Calculations on LiC8 (space group No. 191) with r2SCAN yield a B0 of 154 GPa. With r2SCAN, we obtain for In4S3 (space group No. 84) a B0 of 21 GPa. Calculations on Nb3Sb2Te5 (space group No. 217) with r2SCAN yield a B0 of 98 GPa. With r2SCAN+rVV10, we obtain for Zr4AlS8 (space group No. 216) a B0 of 66 GPa.